Computed values

compound & space group & system & method & result \\
\hline
tetragonal SnCdAuCuTe₄ & I4̄ & - & HSE06 & ΔH_f -0.30 eV/atom \\
tetragonal LiPt₂Y & I4/mmm & - & r2SCAN & resistivity–mean free path product in the basal plane 11.51 10⁻¹⁶ Ω m²; c-axis resistivity–mean free path product 16.29 10⁻¹⁶ Ω m² \\
tetragonal HgCd₂MgTe₄ & P4̄2m & pressurized to 1 GPa & HISS & frequency of the lowest Γ-point optical mode (negative values denote imaginary frequencies) 28.97 1/cm \\
Ti3Ge & Pm-3n & - & LDA & electronic DOS in a window of about ±0.2 eV centered on the Fermi energy 1.451 states/eV per atom \\